{"formula": "V2Pt", "sg": "Fmmm, no. 69", "xc": "DFT-HSE06", "formation energy from the elements [eV/atom]": -0.42}
{"formula": "BaSr2MgTe4", "sg": "P2/m, no. 10", "xc": "rSCAN", "remark": "doubtful: it includes the strain energy of another functional's geometry", "formation energy from the elements [eV/atom]": -1.68}
{"formula": "Zr2WMo3N6", "sg": "P312, no. 149", "xc": "r2SCAN+SOC", "formation energy from the elements [eV/atom]": -0.81}
{"formula": "Y3GaAl2N6", "sg": "P3m1, no. 156", "xc": "r2SCAN+SOC", "formation energy from the elements [eV/atom]": -1.27}
{"formula": "ZrTa3Nb4", "sg": "P4/mmm, no. 123", "xc": "DFT-r2SCAN", "formation energy from the elements [eV/atom]": 0.05}
{"formula": "HfTaVSi6", "sg": "P2, no. 3", "xc": "PET-OMAD-S (machine-learned potential)", "formation energy from the elements [eV/atom]": -0.55}
{"formula": "RhCu2Al", "sg": "I4/mmm, no. 139", "xc": "r2SCAN+rVV10", "formation energy from the elements [eV/atom]": -0.34}
{"formula": "SrMgZn2Ge2", "sg": "P-3m1, no. 164", "xc": "DFT-PBEsol", "formation energy from the elements [eV/atom]": -0.35}
{"formula": "Pb5S2Se3", "sg": "I4/mmm, no. 139", "xc": "AM05", "formation energy from the elements [eV/atom]": -0.52}
{"formula": "CaAg4Zn2", "sg": "I4/mmm, no. 139", "xc": "DFT-PBEsol", "formation energy from the elements [eV/atom]": -0.18}
{"formula": "Ta4CN", "sg": "C2/m, no. 12", "xc": "revTPSS", "remark": "doubtful: it includes the strain energy of another functional's geometry", "formation energy from the elements [eV/atom]": -0.79}
{"formula": "MoCuNi2", "sg": "I4/mmm, no. 139", "xc": "PET-OMat-S (machine-learned potential)", "formation energy from the elements [eV/atom]": 0.07}